At the PBEsol on HSE06 geometries level, a Tc atom occupying a Zr lattice site (Tc_{Zr}) in monoclinic ZrO2 (charge -3, spin 1, about C1 symmetry, nucleus: Zr with 7 O at 2.05 to 2.29 Å, 3.19 Å from the atom with the most spin) (remark: hardly checked against measurements for such a metal; this charge is never the stable one; the ground state is unsure; the isotropic part is numerically unsure by about 3 MHz; the isotropic part lacks core polarization) shows an isotropic ⁹¹Zr HFCC of -7.80 MHz.
At the r²SCAN on HSE06 geometries level, La on Hf's site next to interstitial H in HfZrO4 (space group Pc) (polar orthorhombic phase, Hf and Zr in alternate (001) planes, charge -1, spin 1/2, about C1 symmetry, nucleus: Zr with 7 O at 2.07 to 2.30 Å, with the most spin) (remark: hardly checked against measurements for such a metal; this charge is never the stable one; much of the isotropic part may be the PAW potential's error; the isotropic part is numerically unsure by about 3 MHz; the orbital term is left out, and may be large; the isotropic part lacks core polarization; in a test radical the isotropic part was over 25% off the all-electron value) shows an isotropic ⁹¹Zr HFCC of 11.0 MHz.